Relaxed structures from a DFT study of interstitial Au in Al7BN8 (Cm)

They can include metastable forms and reference structures, such as a clean host or a free molecule. Learned potentials proposed many of the starting structures, and made any amorphous part.

A periodic cell (42 Al, 1 Au, 6 B and 48 N atoms, charge -5), relaxed in DD-RSH-CAM with forces of up to 0.26 eV/Å left:
97
Lattice="9.7657 0 0.0055 4.8829 -9.1373 0.0027 -0.0177 0 -10.5579" pbc="T T T"
N 12.767 -6.1 -10.495
N 8.035 -2.977 -10.48
Al 9.875 -3.025 -10.519
Al 4.983 -0.015 -10.538
Al 4.839 -6.073 -10.388
N 7.862 -6.091 -10.319
Al 2.452 -4.58 -9.652
Al 7.304 -4.477 -9.679
Al 2.491 -1.507 -9.651
Al 7.338 -7.68 -9.61
N 5.459 -7.64 -9.596
N 10.344 -7.618 -9.634
Al 12.215 -7.615 -9.646
N 10.356 -4.573 -9.631
N 5.413 -4.517 -9.554
N 5.484 -1.542 -9.612
Al 7.372 -1.525 -9.626
N 10.39 -1.485 -9.611
Al 9.818 -7.657 -7.857
Al 9.803 -4.546 -7.862
N 7.904 -7.81 -7.806
Al 4.943 -7.62 -7.815
N 12.795 -7.524 -7.84
N 3.017 -4.694 -7.842
Al 4.93 -4.582 -7.792
N 7.891 -4.396 -7.811
N 7.909 -1.622 -7.799
Al 9.821 -1.555 -7.839
Al 4.948 -1.518 -7.835
N 3.029 -1.447 -7.832
N 10.572 -6.103 -7.095
B 12.255 -6.105 -7.086
N 5.558 -6.104 -6.956
Al 7.396 -6.089 -7.028
N 10.417 -3.057 -6.958
N 5.686 -3.038 -7.003
B 7.362 -3.028 -7.01
B 2.477 -0.083 -7.038
N 0.806 -0.035 -7.021
N 5.538 -0.011 -6.964
Al 12.264 -9.133 -6.914
Al 2.493 -3.092 -6.937
N 12.794 -6.111 -5.674
N 7.856 -3.023 -5.551
N 2.984 -0.118 -5.595
N 8.105 -6.132 -5.328
Al 10.014 -6.116 -5.298
Al 9.764 -9.13 -5.184
Al 4.864 -6.109 -5.17
N 3.197 -3.105 -5.23
Al 9.738 -3.11 -5.176
Al 5.07 -3.049 -5.225
Al 0.156 -0.058 -5.239
N 8.067 -0.015 -5.206
Al 7.447 -7.744 -4.547
N 10.597 -7.623 -4.452
N 5.578 -7.661 -4.367
Al 7.467 -4.562 -4.431
N 10.569 -4.61 -4.438
Al 12.459 -7.505 -4.315
Al 2.657 -4.732 -4.32
N 5.588 -4.58 -4.324
Al 2.539 -1.602 -4.325
N 10.414 -1.585 -4.325
N 5.54 -1.51 -4.331
Al 7.439 -1.545 -4.258
N 8.475 -8.596 -3.189
N 8.408 -3.754 -3.111
Al 10.14 -7.758 -2.678
Al 10.012 -4.486 -2.667
Al 4.9 -7.563 -2.575
Al 4.84 -4.544 -2.563
Al 9.756 -1.587 -2.552
Al 4.909 -1.48 -2.571
N 3.007 -1.815 -2.458
N 12.756 -7.902 -2.374
N 2.958 -4.324 -2.395
N 7.892 -1.336 -2.393
Au 7.847 -6.692 -2.349
Al 12.349 -6.103 -1.803
Al 2.526 -0.153 -1.806
N 5.561 -9.131 -1.739
N 10.431 -6.102 -1.745
Al 7.349 -3.247 -1.67
B 2.463 -3.046 -1.698
N 5.483 -3 -1.728
N 10.639 -3.016 -1.655
B 7.386 -0.073 -1.669
N 5.78 -0.061 -1.649
N 5.383 -6.007 -1.539
B 6.884 -5.425 -1.192
Al 4.901 -9.131 -0.007
Al 9.761 -6.089 0.006
N 3.001 -3.038 -0.042
Al 4.878 -3.046 -0.002
N 3.12 -0.009 -0.022
N 7.908 -0.007 -0.027

A periodic cell (42 Al, 6 B and 48 N atoms), relaxed in HSE06 with forces of up to 0.15 eV/Å left:
96
Lattice="9.7657 0 0.0055 4.8829 -9.1373 0.0027 -0.0177 0 -10.5579" pbc="T T T"
Al -0.014 -0.003 -10.555
Al 9.893 -9.136 -10.53
Al 5.021 -6.097 -10.537
N 12.911 -6.102 -10.535
N 8.018 -3.06 -10.529
Al 9.9 -3.06 -10.535
N 3.131 -0.011 -10.539
Al 2.526 -4.603 -9.655
Al 7.396 -4.598 -9.677
N 10.431 -4.6 -9.668
Al 7.386 -7.654 -9.644
N 5.503 -7.644 -9.636
N 10.37 -7.584 -9.631
Al 12.257 -7.582 -9.64
N 5.501 -4.542 -9.639
Al 7.367 -1.577 -9.635
Al 2.483 -1.498 -9.649
N 5.49 -1.548 -9.628
N 10.358 -1.504 -9.625
N 8.026 -4.747 -7.972
Al 4.971 -7.605 -7.858
Al 9.83 -7.617 -7.852
Al 9.85 -4.62 -7.899
Al 4.928 -1.485 -7.862
N 7.912 -7.832 -7.785
N 12.823 -7.482 -7.8
N 3.068 -4.702 -7.793
Al 5.004 -4.577 -7.849
Al 9.839 -1.551 -7.841
N 3.023 -1.421 -7.801
N 7.891 -1.642 -7.743
N 10.425 -9.127 -6.987
Al 12.262 -9.082 -6.961
Al 7.406 -6.156 -7.012
N 5.558 -6.099 -6.987
N 10.641 -6.106 -7.012
B 12.24 -6.083 -6.995
Al 2.489 -3.068 -6.989
N 10.411 -3.081 -7.013
N 5.725 -2.989 -6.983
N 0.818 -0.014 -7.017
B 2.459 -0.015 -7.016
B 7.241 -2.742 -6.837
N 12.759 -6.086 -5.39
N 7.841 -2.987 -5.417
N 2.978 -0.01 -5.4
Al 5.019 -9.133 -5.257
Al 9.757 -9.129 -5.271
Al 4.889 -6.091 -5.279
N 8.027 -6.093 -5.269
Al 9.91 -6.088 -5.271
N 3.126 -3.044 -5.259
Al 9.762 -3.042 -5.297
N 12.903 -9.12 -5.24
Al 4.994 -3.036 -5.229
N 5.503 -7.588 -4.355
Al 7.385 -7.581 -4.373
N 10.385 -7.634 -4.355
Al 12.267 -7.63 -4.352
N 5.5 -4.587 -4.362
Al 7.379 -4.598 -4.39
Al 2.497 -4.537 -4.365
N 10.376 -4.533 -4.37
Al 2.49 -1.555 -4.367
N 10.371 -1.551 -4.359
N 5.496 -1.486 -4.344
Al 7.375 -1.448 -4.323
Al 4.963 -7.631 -2.577
Al 9.849 -7.601 -2.577
N 7.937 -4.673 -2.554
Al 4.975 -4.562 -2.577
Al 9.847 -4.576 -2.587
Al 4.958 -1.533 -2.567
Al 9.851 -1.513 -2.572
N 12.811 -7.747 -2.508
N 7.927 -7.494 -2.529
N 3.053 -4.443 -2.524
N 3.04 -1.658 -2.52
N 7.929 -1.382 -2.496
N 10.602 -9.136 -1.727
N 5.723 -6.1 -1.743
B 7.349 -6.14 -1.721
N 10.442 -6.089 -1.725
Al 12.282 -6.09 -1.699
Al 7.398 -3.053 -1.701
B 2.467 -3.039 -1.72
N 5.557 -3.045 -1.715
N 10.609 -3.044 -1.737
N 0.67 -0.003 -1.713
Al 2.51 -0.004 -1.705
B 7.348 -0.008 -1.708
N 7.874 -6.126 -0.194
N 3 -3.041 -0.135
N 7.868 -0.011 -0.109
Al 9.777 -6.087 -0.008
Al 4.898 -3.047 0.001

A periodic cell (42 Al, 6 B and 48 N atoms), relaxed in DD-RSH-CAM with forces of up to 0.17 eV/Å left:
96
Lattice="9.7657 0 0.0055 4.8829 -9.1373 0.0027 -0.0177 0 -10.5579" pbc="T T T"
Al -0.013 0 -10.556
Al 9.889 -9.134 -10.532
Al 5.019 -6.096 -10.536
N 12.912 -6.1 -10.537
N 8.017 -3.06 -10.529
Al 9.901 -3.058 -10.537
N 3.128 -0.013 -10.54
Al 2.532 -4.599 -9.659
Al 7.401 -4.609 -9.693
N 10.443 -4.596 -9.68
Al 2.481 -1.5 -9.652
Al 7.386 -7.656 -9.645
N 5.505 -7.642 -9.638
N 10.368 -7.583 -9.634
Al 12.255 -7.577 -9.641
N 5.506 -4.543 -9.641
Al 7.364 -1.577 -9.637
N 5.49 -1.544 -9.629
N 10.356 -1.503 -9.626
N 8.057 -4.838 -8.024
Al 4.971 -7.603 -7.861
Al 9.826 -7.613 -7.855
Al 5.012 -4.571 -7.852
Al 9.863 -4.631 -7.913
Al 4.922 -1.476 -7.866
N 7.905 -7.845 -7.786
N 12.825 -7.477 -7.801
N 3.075 -4.697 -7.795
Al 9.84 -1.553 -7.843
N 3.02 -1.426 -7.803
N 7.887 -1.627 -7.737
N 10.421 -9.122 -6.989
Al 12.255 -9.064 -6.958
Al 7.409 -6.172 -7.016
N 5.563 -6.095 -6.992
N 10.647 -6.107 -7.011
B 12.243 -6.089 -6.985
Al 2.487 -3.07 -6.99
N 10.407 -3.085 -7.019
N 5.728 -2.971 -6.976
N 0.814 -0.017 -7.016
B 2.452 -0.021 -7.017
B 7.223 -2.68 -6.806
N 12.764 -6.082 -5.393
N 7.839 -2.968 -5.418
N 2.976 -0.009 -5.398
Al 5.015 -9.128 -5.257
Al 9.754 -9.125 -5.272
Al 4.893 -6.087 -5.284
N 8.026 -6.086 -5.271
Al 9.906 -6.084 -5.272
N 3.123 -3.041 -5.26
Al 9.764 -3.037 -5.303
N 12.898 -9.113 -5.24
Al 4.988 -3.03 -5.225
N 5.501 -7.583 -4.357
Al 7.382 -7.577 -4.377
N 10.382 -7.629 -4.356
Al 12.263 -7.624 -4.353
N 5.5 -4.582 -4.365
Al 7.377 -4.59 -4.394
Al 2.495 -4.533 -4.37
N 10.376 -4.53 -4.375
Al 2.487 -1.553 -4.369
N 10.369 -1.545 -4.361
N 5.494 -1.481 -4.342
Al 7.371 -1.434 -4.315
Al 4.962 -7.631 -2.58
Al 9.847 -7.596 -2.578
Al 4.98 -4.558 -2.578
N 7.942 -4.648 -2.57
Al 9.846 -4.572 -2.592
Al 4.958 -1.53 -2.565
Al 9.852 -1.51 -2.573
N 12.812 -7.739 -2.51
N 7.924 -7.5 -2.536
N 3.056 -4.444 -2.529
N 3.041 -1.653 -2.524
N 7.93 -1.374 -2.494
N 10.597 -9.131 -1.727
B 7.339 -6.159 -1.712
N 5.724 -6.102 -1.742
N 10.44 -6.085 -1.728
Al 12.277 -6.086 -1.698
B 2.468 -3.04 -1.724
N 5.559 -3.042 -1.715
Al 7.4 -3.047 -1.704
N 10.608 -3.04 -1.74
N 0.669 0 -1.714
Al 2.508 -0.005 -1.705
B 7.349 -0.002 -1.706
N 7.873 -6.132 -0.211
N 3.007 -3.038 -0.138
N 7.869 -0.007 -0.107
Al 9.778 -6.084 -0.01
Al 4.902 -3.046 0.001

A periodic cell (42 Al, 1 Au, 6 B and 48 N atoms, net moment 1 μB), relaxed in HSE06:
97
Lattice="9.7657 0 0.0055 4.8829 -9.1373 0.0027 -0.0177 0 -10.5579" pbc="T T T"
N 7.985 -3.04 -10.551
Al 4.872 -9.123 -10.546
Al 9.871 -9.127 -10.542
N 12.747 -6.08 -10.46
Al 4.869 -3.033 -10.545
Al 9.867 -3.033 -10.542
N 7.703 -6.079 -10.406
Al 4.793 -6.074 -10.299
Al 2.486 -1.505 -9.673
Al 7.368 -1.519 -9.666
N 5.436 -7.648 -9.57
N 10.312 -7.581 -9.633
Al 12.189 -7.594 -9.604
N 10.308 -4.58 -9.635
Al 12.186 -4.569 -9.604
N 5.434 -4.505 -9.566
N 5.489 -1.529 -9.643
N 10.371 -1.492 -9.643
Al 7.311 -7.722 -9.536
Al 7.307 -4.441 -9.535
Al 4.948 -1.497 -7.865
Al 9.829 -1.522 -7.866
N 3.031 -1.407 -7.851
N 7.915 -7.772 -7.772
Al 4.928 -7.613 -7.797
Al 9.829 -7.624 -7.84
N 12.785 -7.471 -7.779
N 3.017 -4.692 -7.784
Al 4.927 -4.543 -7.794
Al 9.828 -4.534 -7.842
N 7.915 -4.389 -7.767
N 7.912 -1.618 -7.844
Al 12.265 -9.132 -6.972
N 5.559 -6.079 -6.989
Al 7.396 -6.081 -7.02
N 10.602 -6.077 -7.039
B 12.233 -6.08 -7.003
Al 2.5 -3.028 -6.98
N 5.707 -3.01 -7.005
B 7.356 -2.973 -7.018
N 10.431 -3.02 -6.999
B 2.472 -0.055 -7.028
N 0.823 -0.008 -7.014
N 5.547 0.001 -6.997
N 7.876 -2.946 -5.531
N 2.99 -0.082 -5.547
N 12.824 -6.079 -5.43
Al 9.776 -9.123 -5.263
N 12.946 -9.133 -5.264
Al 4.937 -6.079 -5.262
N 8.058 -6.082 -5.298
Al 9.962 -6.078 -5.277
N 3.178 -3.025 -5.269
Al 9.783 -3.032 -5.27
Al 0.154 -0.016 -5.253
Al 5.035 -3.005 -5.247
Al 7.4 -7.719 -4.548
Al 7.399 -4.45 -4.543
N 10.521 -7.619 -4.448
Al 12.357 -7.618 -4.401
Al 2.586 -4.541 -4.405
N 10.512 -4.535 -4.443
N 5.525 -7.589 -4.332
N 5.524 -4.569 -4.33
Al 2.538 -1.555 -4.348
N 5.53 -1.476 -4.334
Al 7.418 -1.463 -4.347
N 10.414 -1.544 -4.333
N 8.278 -8.259 -2.999
N 8.244 -3.964 -2.962
Al 10.036 -7.729 -2.675
Au 7.955 -6.096 -2.682
Al 10.025 -4.439 -2.67
Al 4.965 -1.515 -2.566
Al 9.858 -1.5 -2.563
N 12.813 -7.692 -2.512
Al 4.952 -7.62 -2.543
N 3.045 -4.476 -2.518
Al 4.947 -4.531 -2.542
N 3.065 -1.792 -2.481
N 7.96 -1.245 -2.483
Al 2.542 -0.133 -1.75
N 5.587 -9.111 -1.702
B 12.269 -9.123 -1.696
N 10.386 -6.082 -1.738
Al 12.258 -6.083 -1.674
B 2.496 -3.046 -1.701
N 5.582 -3.04 -1.701
N 10.67 -3 -1.695
Al 7.419 -2.891 -1.742
N 5.797 -0.023 -1.695
N 5.467 -6.071 -1.456
B 6.874 -6.125 -1.053
N 12.77 -9.102 -0.101
N 3 -3.064 -0.107
N 8.006 -9.12 0.003
Al 9.722 -6.082 0.002

A periodic cell (42 Al, 1 Au, 6 B and 48 N atoms, net moment 1 μB), relaxed in DD-RSH-CAM with forces of up to 0.12 eV/Å left:
97
Lattice="9.7657 0 0.0055 4.8829 -9.1373 0.0027 -0.0177 0 -10.5579" pbc="T T T"
N 7.985 -3.038 -10.551
Al 4.874 -9.125 -10.545
Al 9.872 -9.126 -10.539
N 12.75 -6.081 -10.465
Al 4.871 -3.034 -10.544
Al 9.868 -3.036 -10.54
N 7.7 -6.077 -10.407
Al 4.796 -6.073 -10.304
Al 2.485 -1.504 -9.671
Al 7.368 -1.521 -9.663
N 5.435 -7.646 -9.572
N 10.314 -7.581 -9.633
Al 12.19 -7.592 -9.608
N 10.311 -4.582 -9.635
Al 12.187 -4.57 -9.609
N 5.434 -4.507 -9.565
N 5.488 -1.528 -9.644
N 10.372 -1.495 -9.644
Al 7.31 -7.721 -9.539
Al 7.306 -4.439 -9.537
Al 4.951 -1.497 -7.866
Al 9.833 -1.525 -7.867
N 7.917 -7.763 -7.777
Al 4.931 -7.612 -7.798
Al 9.831 -7.628 -7.841
N 12.787 -7.472 -7.782
N 3.019 -4.686 -7.788
Al 4.93 -4.546 -7.795
Al 9.83 -4.533 -7.842
N 7.917 -4.393 -7.771
N 7.917 -1.617 -7.841
N 3.034 -1.407 -7.849
Al 12.264 -9.131 -6.974
N 5.558 -6.08 -6.986
Al 7.393 -6.08 -7.011
N 10.601 -6.079 -7.039
B 12.234 -6.078 -7.007
Al 2.499 -3.027 -6.98
N 5.703 -3.012 -7.002
B 7.356 -2.974 -7.017
N 10.431 -3.021 -6.997
N 0.82 -0.01 -7.011
B 2.473 -0.05 -7.028
N 5.548 0 -6.997
N 7.877 -2.947 -5.532
N 2.99 -0.079 -5.549
N 12.822 -6.077 -5.429
Al 9.777 -9.122 -5.265
N 12.942 -9.133 -5.265
Al 4.935 -6.079 -5.26
N 8.057 -6.082 -5.293
Al 9.961 -6.08 -5.279
N 3.174 -3.028 -5.269
Al 9.782 -3.034 -5.27
Al 0.15 -0.014 -5.251
Al 5.032 -3.009 -5.244
Al 7.405 -7.722 -4.543
Al 7.405 -4.447 -4.535
N 10.519 -7.619 -4.446
Al 12.355 -7.616 -4.401
Al 2.584 -4.542 -4.404
N 10.51 -4.538 -4.442
Al 2.536 -1.556 -4.351
N 5.529 -7.588 -4.334
N 5.529 -4.571 -4.33
N 5.53 -1.477 -4.339
Al 7.416 -1.462 -4.348
N 10.413 -1.543 -4.336
N 8.277 -8.264 -2.998
N 8.247 -3.96 -2.955
Al 10.033 -7.735 -2.675
Au 7.951 -6.098 -2.676
Al 10.025 -4.437 -2.669
Al 4.967 -1.519 -2.571
Al 9.857 -1.498 -2.566
N 12.815 -7.688 -2.513
Al 4.952 -7.625 -2.547
N 3.044 -4.475 -2.516
Al 4.944 -4.526 -2.545
N 3.067 -1.787 -2.483
N 7.954 -1.244 -2.482
N 5.587 -9.113 -1.702
B 12.264 -9.124 -1.694
N 10.383 -6.085 -1.74
Al 12.253 -6.083 -1.677
B 2.494 -3.037 -1.702
N 5.582 -3.04 -1.7
N 10.668 -2.999 -1.695
Al 7.419 -2.888 -1.741
Al 2.541 -0.133 -1.75
N 5.793 -0.028 -1.695
N 5.471 -6.068 -1.459
B 6.872 -6.124 -1.051
N 12.773 -9.104 -0.098
N 3.003 -3.061 -0.105
N 8.007 -9.123 0.003
Al 9.726 -6.083 0.002
